First-principles data

## Sc3Te4 (space group R-3m)
r2SCAN+rVV10 results
density: 5.37 g/cm³
energy above competing phases: 102 meV/atom
cohesive energy: 4.59 eV/atom
states at Fermi level: 0.34 per eV per atom

## Si2BP (space group I212121)
r2SCAN meta-GGA results
density: 2.65 g/cm³
energy above competing phases: 136 meV/atom
cohesive energy: 4.83 eV/atom

## Y2BaSe4 (space group Pnma)
r2SCAN meta-GGA results
density: 5.14 g/cm³
energy above competing phases: -61 meV/atom
cohesive energy: 5.23 eV/atom
observed: density 5.23 g/cm³ (CaFe2O4 type, pycnometric)

## L10 GaTi (space group P4/mmm)
r2SCAN+rVV10 results
density: 6.38 g/cm³
energy above competing phases: -21 meV/atom
cohesive energy: 4.52 eV/atom
states at Fermi level: 0.60 per eV per atom

## V2Nb (space group Fd-3m)
r2SCAN meta-GGA results
density: 7.15 g/cm³
energy above competing phases: 14 meV/atom
cohesive energy: 5.31 eV/atom
states at Fermi level: 1.80 per eV per atom

## Rb2GeTe5 (space group I4/mcm)
r2SCAN+rVV10 results
density: 5.11 g/cm³
energy above competing phases: 0 meV/atom
cohesive energy: 2.85 eV/atom

## Hf3ScS6 (space group C2/m)
DFT (PBEsol) results
density: 6.61 g/cm³
energy above competing phases: -5 meV/atom
states at Fermi level: 0.40 per eV per atom

## TaYSr2O6 (space group I4/m)
r2SCAN meta-GGA results
density: 6.36 g/cm³
energy above competing phases: 16 meV/atom
cohesive energy: 6.71 eV/atom